{"compound": "CaF2", "space_group": "#225", "method": "DFT (r2SCAN)", "frequency of the lowest Γ-point optical mode (negative values denote imaginary frequencies) [cm^-1]": 263.2, "average high-frequency dielectric constant": 2.191, "n_avg (long-wavelength limit, mean over directions)": 1.480, "birefringence Δn (ne − no)": 0.000, "observed": "electronic permittivity = 2.05, refractive index = 1.434 (fluorite, visible light); CaF2 (Fm-3m): size of the birefringence = 0.0025 (evaporated film, from columnar microstructure, optic axis normal to film)"}
{"compound": "ZnAl6SiN8", "space_group": "Pm", "system": "+0.75% biaxial strain in the (010) plane", "method": "DFT-PBE", "frequency of the lowest Γ-point optical mode (negative values denote imaginary frequencies) [cm^-1]": 165.9, "average high-frequency dielectric constant": 4.768}
{"compound": "YAlN2", "space_group": "C2/m", "method": "DFT (r2SCAN)", "frequency of the lowest Γ-point optical mode (negative values denote imaginary frequencies) [cm^-1]": -71.63}
{"compound": "NiCoRuGe6", "space_group": "#156", "method": "SevenNet-0 (machine-learned potential)", "frequency of the lowest Γ-point optical mode (negative values denote imaginary frequencies) [cm^-1]": 36.63}
{"compound": "h-ScN", "space_group": "#194", "method": "PET-OMAD-S (machine-learned potential)", "frequency of the lowest Γ-point optical mode (negative values denote imaginary frequencies) [cm^-1]": 276.9}
{"compound": "AlGaScN3", "space_group": "#44", "method": "MACE-MPA-0 (machine-learned potential)", "frequency of the lowest Γ-point optical mode (negative values denote imaginary frequencies) [cm^-1]": 38.05}
{"compound": "Ni2Pt3CoFe2", "space_group": "#25", "method": "EAM (force field)", "frequency of the lowest Γ-point optical mode (negative values denote imaginary frequencies) [cm^-1]": 87.45}
{"compound": "ordered Hf0.5Zr0.5SiO4", "space_group": "#21", "system": "ε_[100] = -1%, uniaxial", "method": "PET-OMAD-S (machine-learned potential)", "frequency of the lowest Γ-point optical mode (negative values denote imaginary frequencies) [cm^-1]": 100.9}
{"compound": "ordered Sn0.2Si0.8C", "space_group": "#44", "system": "biaxially strained by +1% in the (001) plane, cell otherwise fixed", "method": "DFT-PBEsol", "frequency of the lowest Γ-point optical mode (negative values denote imaginary frequencies) [cm^-1]": 152.5}
{"compound": "Mg3SbBi", "space_group": "#156", "system": "(0001) plane strained biaxially by -0.8%", "method": "MACE-MPA-0 (machine-learned potential)", "frequency of the lowest Γ-point optical mode (negative values denote imaginary frequencies) [cm^-1]": 56.04}
{"compound": "B4P2AsSb", "space_group": "#8", "method": "DFT-PBEsol", "frequency of the lowest Γ-point optical mode (negative values denote imaginary frequencies) [cm^-1]": 132.1}
{"compound": "PbPtBa", "space_group": "#187", "method": "PET-MAD-S 1.6 (machine-learned potential)", "frequency of the lowest Γ-point optical mode (negative values denote imaginary frequencies) [cm^-1]": 37.79}